{"compound": "KYbO2", "space_group": "R-3m", "system": "on the lattice of RbYbO2", "method": "HSE", "remark": "doubtful", "hole mass (harmonic mean over directions) [m_e]": 0.982}
{"compound": "monoclinic Sn2PtS6", "space_group": "C2/m", "system": "at 6 GPa", "method": "r2SCAN+D3(BJ)", "hole mass (harmonic mean over directions) [m_e]": 0.532}
{"compound": "monoclinic CdSbO2F", "space_group": "P21/m", "system": "-1% axial strain in the [010] direction", "method": "rev-vdW-DF2", "hole mass (harmonic mean over directions) [m_e]": 0.896, "energy relative to the unstrained cell [meV/atom]": 0.452, "uniaxial stress, positive in tension [GPa]": -0.927}
{"compound": "Na2YScTe4", "space_group": "P2/m", "method": "vdW-DF-C09", "hole mass (harmonic mean over directions) [m_e]": 0.291}